Simulation summary

| Crystal | Symmetry | System | Functional | Remark | Result |
|---|---|---|---|---|---|
| Ru (ruthenium) | P6_3/mmc, hexagonal | interstitial-interstitial C–H complex, 96-site supercell, 2.39 Å apart, sharing 3 host neighbours, C beside 6 Ru, H beside 6 Ru | PBEsol on rescaled r²SCAN geometries | not checked against measurements | pair binding energy (positive when binding is favorable) -0.123 eV |
| Mo | Im-3m | Cu-F pair (Cu on Mo's site and F off-centre on a vacant Mo site), 108-site supercell, 3.29 Å apart, on lattice sites 2.73 Å apart, sharing 1 host neighbour, F beside 5 Mo | RPBE on rescaled r²SCAN geometries | the same calculation in r2SCAN missed its lab check on indium's pairs in Cu and Ag; may include binding to the vacancy beside F; the interaction reaches far, so further shells and periodic images may matter | pair binding energy (positive when binding is favorable) 0.188 eV |
| Al (aluminum) | Fm-3m, cubic | Co_Al-N_i pair, 108-site supercell | PBEsol on rescaled r²SCAN geometries | not checked against measurements; may not be converged with the k-mesh | binding energy Eb in the most energetically favorable arrangement identified (positive values indicate attraction) 0.023 eV |
| NiSi | Pnma | C-H pair (C off-centre on a vacant Ni site and interstitial H), MnP type structure, 96-site supercell, 1.08 Å apart, sharing 3 host neighbours, C beside 3 Si and 1 Ni, H beside 6 Si | PBEsol on rescaled r²SCAN geometries | not checked against measurements; may include binding to the vacancy beside C; the interaction reaches far, so further shells and periodic images may matter | pair binding energy (positive when binding is favorable) 0.869 eV |
| Cu (copper) | Fm-3m, cubic | Co_Cu-H_i pair, 108-site supercell, 3.15 Å apart, sharing 3 host neighbours, H beside 6 Cu | PBEsol on rescaled r²SCAN geometries | not checked against measurements | pair binding energy (positive when binding is favorable) -0.041 eV |